r²SCAN with semicore states run on amorphous In-Ga-O with In:Ga = 1:2, O atom (bonded to 2 In and 2 Ga at 1.92 to 2.29 Å), quenched sample no. 1, free of defects (remark: such values missed their lab check; a learned potential made the glass) finished: NQCC C_Q for ¹⁷O = 2.76 MHz